[PBEsol+DMFT at 600 K, paramagnetic] Sr2NdSmMn4O12 in Cm (remark: 4f moments left out; 4f levels left out): largest instantaneous local moment along one axis by DMFT = 3.57 μB, paramagnet's largest lasting local moment along one axis by DMFT = 3.40 μB, paramagnet's gap by DMFT = 0.0 eV
[PBEsol+DMFT at 600 K, paramagnetic] NiV2Te2O10 in P-1: largest instantaneous local moment along one axis by DMFT = 1.88 μB, paramagnet's largest lasting local moment along one axis by DMFT = 1.82 μB, gap of the paramagnet by DMFT = 2.08 eV
[r2SCAN+DMFT at 600 K, paramagnetic] 2H-copper(I) chromite: largest instantaneous local moment along one axis by DMFT = 3.04 μB, paramagnet's largest lasting local moment along one axis by DMFT = 2.90 μB, gap of the paramagnet by DMFT = 2.2 eV; vs experimental value: CuCrO2 (R-3m): band gap = 3.2 eV
[r2SCAN+DMFT at 600 K, paramagnetic] NiWO4 in P2/c: largest instantaneous local moment along one axis by DMFT = 1.90 μB, paramagnet's largest lasting local moment along one axis by DMFT = 1.85 μB, gap of the paramagnet by DMFT = 3.6 eV; vs experimental value: band gap = 2.97 eV (wolframite)
[r2SCAN+DMFT at 600 K, paramagnetic] σ-dinickel diphosphate: largest instantaneous local moment along one axis by DMFT = 1.93 μB, paramagnet's largest lasting local moment along one axis by DMFT = 1.90 μB, gap of the paramagnet by DMFT = 6.98 eV
[PBEsol+DMFT at 600 K, paramagnetic] colquiriite-type LiCaCrF₆: largest instantaneous local moment along one axis by DMFT = 3.02 μB, paramagnet's largest lasting local moment along one axis by DMFT = 2.93 μB
[PBEsol+DMFT at 600 K, paramagnetic] tetragonal MgMn₅O₈ in I4̄m2: largest instantaneous local moment along one axis by DMFT = 4.83 μB, paramagnet's largest lasting local moment along one axis by DMFT = 4.81 μB, gap of the paramagnet by DMFT = 2.29 eV
[r2SCAN+DMFT at 600 K, paramagnetic] orthorhombic NbVO₄ in Pbcn: largest instantaneous local moment along one axis by DMFT = 2.12 μB, paramagnet's largest lasting local moment along one axis by DMFT = 1.88 μB
[PBEsol+DMFT at 600 K, paramagnetic] monoclinic CaCoSi₂O₆ in C2/c: largest instantaneous local moment along one axis by DMFT = 2.90 μB, paramagnet's largest lasting local moment along one axis by DMFT = 2.88 μB
[PBEsol+DMFT at 600 K, paramagnetic] orthorhombic PdCr₂O₆ in Pnnm: largest instantaneous local moment along one axis by DMFT = 2.33 μB, paramagnet's largest lasting local moment along one axis by DMFT = 1.91 μB, gap of the paramagnet by DMFT = 0.0 eV
[PBEsol+DMFT at 600 K, paramagnetic] hexagonal cobaltous oxide: largest instantaneous local moment along one axis by DMFT = 2.88 μB, paramagnet's largest lasting local moment along one axis by DMFT = 2.86 μB, gap of the paramagnet by DMFT = 2.62 eV
[r2SCAN+DMFT at 600 K, paramagnetic] calcite-type vanadium(III) borate: largest instantaneous local moment along one axis by DMFT = 2.15 μB, paramagnet's largest lasting local moment along one axis by DMFT = 1.98 μB